Ca substituting for Ga complexed with B substituting for Ga (CaGa–BGa) in hexagonal gallium nitride (Cs geometry, charge q = -1) was studied in HSE06 at r2SCAN's lattice (remark: the structure may be metastable in r2SCAN), where its smallest bond length r(B–N) at the defect centre equals 1.457 Å.